{"formula": "a-InGaZnO4 functionalized with OH at 6.9 groups/nm²", "case": "O atom (in C5H8InO3; bonded to C and In; one of 2 alike) of the adsorbed product of the step O-In(acac)2* + H2O → O-In(OH)(acac)* + Hacac (earlier: In(acac)3 binds at O-H and loses acac as Hacac), adsorbate coverage of 0.86 per nm²", "xc": "r2SCAN ΔSCF on r2SCAN+rVV10 geometries", "remark": "not checked against measurements; one small patch, and a learned potential made the glass; the surface is metastable, as it has a lower form; the product may have lower forms", "core-level O 1s binding-energy shift (relative to O bonded to C and In in gaseous In(acac)3) [eV]": -0.14, "initial-state part of the O 1s shift (relative to O bonded to C and In in gaseous In(acac)3) [eV]": 0.71, "final-state (screening) part of the O 1s shift (relative to O bonded to C and In in gaseous In(acac)3) [eV]": -0.85}
{"formula": "SiO2 (amorphous, dried, strained and exposed Si, free OH: 1.4/nm²)", "case": "O atom (bonded to C, and to Si of the surface) of intact adsorbed CF3COOH, adsorbate coverage of 0.69 per nm²", "xc": "r2SCAN ΔSCF on r2SCAN+rVV10 geometries", "remark": "not checked against measurements; one small patch, and a learned potential made the glass; the surface is metastable, as it has a lower form; at best metastable, as a reacted form is lower", "ΔE_B(O 1s) relative to C-bonded O in CF3COOH gas [eV]": 1.02, "initial-state component of the O 1s binding energy shift with respect to O bound to C in gaseous CF3COOH [eV]": 2.21, "O 1s BE shift due to final-state effects, referenced to O bound to C in CF3COOH vapor [eV]": -1.19}